Simulation summary

| formula | symmetry | case | theory | calculated band-gap energy [eV] |
|---|---|---|---|---|
| Ga5Si | P-62m | - | HSE06 | 0.00 |
| GaAl2BN4 | I-4 | at 2 GPa | MS1 | 3.63 |